1. HgAuBi2As2 (space group Pm): DFT (PBEsol) ⟨d⟩ from the Au site to its 6 NNs 2.789 Å
2. monoclinic Zr₃S₄Se₂ (space group Cm): vdW-DF-cx (remark: doubtful: it includes the strain energy of another functional's geometry) formation energy per atom -1.68 eV atom⁻¹
3. Ca2SbI (space group R-3m): DFT (PBEsol) C13 17.25 GPa, C33 39.74 GPa, C44 16.38 GPa, Poisson's ratio (Voigt–Reuss–Hill average) 0.256, speed of sound (longitudinal, polycrystalline) 3.485 km s⁻¹, shear sound speed (polycrystalline) 1.997 km s⁻¹
4. trigonal TaSnS₃Te (space group P3m1): HSE06+D3(BJ) calculated band gap 0.00 eV
5. ZrAuCu (space group I4mm): MS-B86bl density of states within about 0.2 eV of the Fermi energy 0.517 states/eV per atom, Fermi velocity averaged over the Fermi surface 2.293 10⁵ m/s
6. tetragonal Y₂ScInN₄ (space group P4/mmm), under biaxial strain of +3% in the (001) plane, other dimensions fixed: HSEsol calculated band gap 0.19 eV
7. tetragonal NbCd₂Ag (space group P4/mmm): DFT (PBEsol) (remark: without LO-TO splitting) highest optical phonon frequency at Γ 187 cm⁻¹
8. rhombohedral MgSnBr₆ (space group R3̄), +3% equibiaxial strain in (0001): DFT (PBEsol) energy relative to the unstrained structure 4.611 meV per atom, ⟨σ_∥⟩ (tension positive) 0.796 GPa
9. tetragonal CsRb₂ReO₄ (space group I4̄), +2.4% equibiaxial strain in (001): r2SCAN meta-GGA ε(0) 9.2
10. chalcopyrite CdGeP2 (space group I-42d): PBEsol+D3 calculated band gap 0.95 eV; vs experiment: band gap 1.8 eV (chalcopyrite, 298 K)
11. monoclinic NaGaSTe (space group Cc): MACE-MPA-0+D3(BJ) (machine-learned potential) (remark: doubtful: it relaxed to a cell whose proportions differ from the given one's by over 8%) volume 26.3 Å³ per atom
12. orthorhombic GaAl₂BP₄ (space group Pmm2), at p = 4.5 GPa: r2SCAN meta-GGA calculated band gap 1.15 eV
13. monoclinic HfTi₂S₆ (space group C2/m): HSE06+D3(BJ) formation energy per atom -1.67 eV atom⁻¹
14. monoclinic Tl₄IrO₄ (space group C2/m): optB86b-vdW calculated band gap 0.00 eV
15. Ra2MgCaSe4 (space group P2/m): DFT (PBEsol) shear sound speed (polycrystalline) 1.972 km s⁻¹, Debye temperature from elastic wave velocities 210.8 K
16. Al3BP3As (space group Pmm2), -0.5% biaxial strain in the (001) plane: r2SCAN meta-GGA (remark: without LO-TO splitting) highest optical phonon frequency at Γ 641 cm⁻¹
17. tetragonal ZrZnAg₂ (space group I4̄m2): PET-OMAD-S (machine-learned potential) lowest zone-center optical phonon frequency (negative if imaginary) 124.6 cm⁻¹
18. hexagonal LiCu₆In (space group P6̄m2): DFT (PBEsol) lowest zone-center optical phonon frequency (negative if imaginary) 81.62 cm⁻¹, phonon contribution to the basal-plane electrical resistivity at 300 K 5.886 uOhm cm, c-axis ρ_e-ph at 300 K 4.281 uOhm cm, EPC constant λ 0.207, mean free path l_e of conduction electrons at 300 K 21.62 nm
19. zincblende magnesium telluride, under biaxial strain of +1.6% in the (001) plane, other dimensions fixed: DFT (PBEsol) ε(0) 8.1; vs experiment: unstrained MgTe (β, wurtzite, P63mc): static permittivity 6.1
20. cubic Y₃Al (space group Pm3̄m): r2SCAN meta-GGA density of states within about 0.2 eV of the Fermi energy 1.173 states/eV per atom, Fermi velocity averaged over the Fermi surface 3.146 10⁵ m/s, G_H 34.20 GPa, VRH-averaged elastic modulus E 83.81 GPa, C11 86.33 GPa, C12 33.10 GPa
21. Na2Mg2PSb (space group P4mm): BLYP (remark: without LO-TO splitting) highest optical phonon frequency at Γ 301 cm⁻¹
22. monoclinic MoAlOCl₄ (space group C2/m): r2SCAN meta-GGA (remark: doubtful) largest atomic spin magnetic moment 0.814 Bohr magnetons
23. tetragonal Hg₂AgInSe₄ (space group I4̄2m): HSE06 hybrid DFT calculated band gap 0.34 eV
24. tetragonal YRuIn₅ (space group P4/mmm): SCAN calculated band gap 0.00 eV
25. trigonal In₂GaAlAs₄ (space group P3m1): SCAN calculated band gap 0.15 eV
26. LaScAs (space group P4/nmm): vdW-DF3-opt2 formation energy per atom -1.06 eV atom⁻¹
27. tetragonal Au₂WS₄ (space group I4̄2m), with the lattice vectors of Ag₂WS₄: optB88-vdW calculated direct band gap 1.274 eV
28. monoclinic sulphur trioxide (SO₃) (space group P2₁/c), +3% equibiaxial strain in (010): r²SCAN+D3(BJ) energy relative to the unstrained structure 1.761 meV per atom, ⟨σ_∥⟩ (tension positive) 0.666 GPa
29. tetragonal VIrGa (space group I4mm): DFT (PBEsol) orientationally averaged ρλ figure of merit 10.84 10⁻¹⁶ Ω m², basal-plane ρλ 13.69 10⁻¹⁶ Ω m², (ρλ)_c 7.655 10⁻¹⁶ Ω m², Poisson's ratio (Voigt–Reuss–Hill average) 0.307, speed of sound (longitudinal, polycrystalline) 5.219 km s⁻¹, shear sound speed (polycrystalline) 2.756 km s⁻¹
30. hexagonal W₃VC₄ (space group P6̄m2): PET-OMat-S (machine-learned potential) lowest zone-center optical phonon frequency (negative if imaginary) 100.8 cm⁻¹
31. tetragonal LaAgGa₆ (space group P4/mmm): SOGGA11 formation energy per atom -0.37 eV atom⁻¹
32. BaSrZnGa (space group R3m): WC calculated band gap 0.00 eV